Q: What does r²SCAN give for Ba3W2O9 (R-3c) (remark: without LO-TO splitting)?
A: The maximum zone-center phonon frequency (no LO-TO splitting) is 866 1/cm.

Q: What does r²SCAN give for monoclinic NaC2O2 (P2_1/c, #14) (remark: without LO-TO splitting)?
A: The maximum zone-center phonon frequency (no LO-TO splitting) is 1827 1/cm.

Q: What does r2SCAN+U give for tetragonal Zn2VO9P2 (I4cm, #108) (remark: without LO-TO splitting)?
A: The maximum zone-center phonon frequency (no LO-TO splitting) is 1244 1/cm.

Q: What does r2SCAN+rVV10 give for orthorhombic C4H4CuN4O6 (Pmna, #53) (remark: without LO-TO splitting)?
A: The maximum zone-center phonon frequency (no LO-TO splitting) is 3217 1/cm.